DFT results

## Ti₄Zr₂C₅ in C2/m, no. 12, Na_{Zr} center, on 1 of 6 sublattice sites
r2SCAN meta-GGA results
substitution energy E_sub: 3.79 eV

## Na₃InCl₆ in R-3, no. 148, Te_{Cl} center, on 1 of 18 sublattice sites
DFT (PBEsol) results
substitution energy E_sub: 3.22 eV

## NbS in P3m1, Sn substituting for Nb, 1 in 18
DFT-LDA results
remark: doubtful: it includes the strain energy of another functional's geometry
substitution energy E_sub: 3.52 eV

## Ba₄Rh₂Ag in I-42d, no. 122, In_{Ag} center, on 1 of 4 sublattice sites
HSE06 hybrid DFT results
remark: doubtful
substitution energy E_sub: 0.28 eV

## In₂Ga₄P₅Sb in Cm, no. 8, Pb_{Ga} center (site 4 of 4), on 1 of 12 sublattice sites
r2SCAN meta-GGA results
substitution energy E_sub: 1.92 eV

## CsCl-type RhIn, Cd_{Rh} center, on 1 of 16 sublattice sites
r2SCAN meta-GGA results
substitution energy E_sub: 2.11 eV

## Pt₅AgSi in P4/mmm, no. 123, As_{Si} center, on 1 of 4 sublattice sites
rMS-RPBEl results
remark: doubtful: it includes the strain energy of another functional's geometry
substitution energy E_sub: 1.36 eV

## ScTeS in Cmcm, no. 63, I_{Te} center, on 1 of 12 sublattice sites
r2SCAN+SOC results
remark: doubtful: it includes the strain energy of another functional's geometry
substitution energy E_sub: -0.13 eV

## Mg₂ZnGa₉ in P4/mmm, no. 123, Al_{Ga} center (site 3 of 4), on 1 of 18 sublattice sites
r2SCAN+D3(BJ)-ATM results
remark: doubtful: it includes the strain energy of another functional's geometry
substitution energy E_sub: 0.10 eV

## WTiC₂ in P31m, no. 157, Nb_{Ti} center (3-fold site), on 1 of 9 sublattice sites
r2SCAN meta-GGA results
substitution energy E_sub: -0.05 eV

## CsK₂Au₃Sb₂ in R-3m, no. 166, Ba_{Cs} center, on 1 of 4 sublattice sites
PBEsol+D3(BJ) results
remark: doubtful: it includes the strain energy of another functional's geometry
substitution energy E_sub: -0.53 eV

## Cu2GeS3 in Imm2, In substituting for Ge, 1 in 5
r2SCAN+D3(BJ)-ATM results
remark: doubtful: it includes the strain energy of another functional's geometry
substitution energy E_sub: -0.86 eV

## InGa₇P₅As₃ in Pm, no. 6, N_{P} center (site 1 of 5), on 1 of 10 sublattice sites
DFT (PBEsol) results
substitution energy E_sub: 1.34 eV

## TiMo2TaS8 in P-6m2, Fe substituting for Mo, 1 in 6
r2SCAN+rVV10 results
substitution energy E_sub: 3.28 eV

## CuBSSe in I2₁2₁2₁, no. 24, Ga_{B} center, on 1 of 10 sublattice sites
HSE06 hybrid DFT results
remark: doubtful: it includes the strain energy of another functional's geometry
substitution energy E_sub: -0.87 eV

## Cu₂Al₃ in P-3m1, no. 164, As_{Cu} center, on 1 of 12 sublattice sites
r2SCAN+SOC results
remark: doubtful
substitution energy E_sub: 1.49 eV

## MgCd₂HgTe₄ in Amm2, no. 38, In_{Cd} center, on 1 of 8 sublattice sites
r2SCAN+SOC results
remark: doubtful: it includes the strain energy of another functional's geometry
substitution energy E_sub: 0.96 eV

## Ag₆SiSO₈ in I4₁/amd, no. 141, Nb_{Ag} center (5-fold site), on 1 of 12 sublattice sites
r2SCAN meta-GGA results
substitution energy E_sub: -1.92 eV

## cubic Laves phase NbCr₂, Sb_{Nb} center, on 1 of 8 sublattice sites
MACE-MPA-0 (machine-learned potential) results
substitution energy E_sub: 0.51 eV

## Pb₂Sn₄S₃Se₃ in P2/m, no. 10, In_{Sn} center (site 1 of 2), on 1 of 8 sublattice sites
DFT (PBEsol) results
substitution energy E_sub: 0.24 eV

## Pt3Al in I4/mcm, Mo substituting for Al, 1 in 8
DFT (PBEsol) results
substitution energy E_sub: 1.55 eV

## Ti₅Sn₂ in C2/m, no. 12, vanadium-on-titanium substitution (site 1 of 3), on 1 of 20 sublattice sites
DFT (PBEsol) results
substitution energy E_sub: 0.44 eV

## SrRh2Sn2 in Cmme, Sb substituting for Sn (5-fold site), 1 in 12
PET-MAD-S 1.6 (machine-learned potential) results
substitution energy E_sub: -0.34 eV

## RbCdCO3F in P-6c2, potassium-on-rubidium substitution, 1 out of 6
PET-MAD-S 1.6 (machine-learned potential) results
substitution energy E_sub: -0.04 eV

## hexagonal GaS, Bi_{S} center, on 1 of 16 sublattice sites
rVV10 results
substitution energy E_sub: 2.75 eV

## A15 Nb₃Au, Ca_{Au} center, on 1 of 8 sublattice sites
r2SCAN+SOC results
substitution energy E_sub: 3.70 eV

## AlB2-type ZrB₂, Ga_{Zr} center, on 1 of 8 sublattice sites
r2SCAN+SOC results
substitution energy E_sub: 5.39 eV

## In₂Ga₅Sb₇ in P1, no. 1, Te_{Sb} center (site 5 of 7), on 1 of 14 sublattice sites
AM05 results
remark: doubtful: it includes the strain energy of another functional's geometry
substitution energy E_sub: 0.12 eV

## AgCd₂GaSe₄ in Pm, no. 6, Si_{Ga} center, on 1 of 4 sublattice sites
DFT (PBEsol) results
substitution energy E_sub: 1.25 eV

## Hf₂Zr₂C₃O in R-3m, no. 166, S_{O} center, on 1 of 4 sublattice sites
HSE06 hybrid DFT results
remark: doubtful: it includes the strain energy of another functional's geometry
substitution energy E_sub: 2.89 eV

## 2H-WTe₂, Cl_{Te} center, on 1 of 16 sublattice sites
r2SCAN+rVV10 results
substitution energy E_sub: -0.16 eV

## CaMo₂O₄ in Imma, no. 74, W_{Mo} center, on 1 of 8 sublattice sites
rev-vdW-DF2 results
remark: doubtful: it includes the strain energy of another functional's geometry
substitution energy E_sub: 0.55 eV